Computed values

r2SCAN meta-GGA predicts that Ti3Ta2Rh [Cmmm] has a DOS(E_F) of 1.08 per eV per atom. r2SCAN+U predicts that Tl2AgNpBr8 [P2/m] has a DOS(E_F) of 0.50 per eV per atom.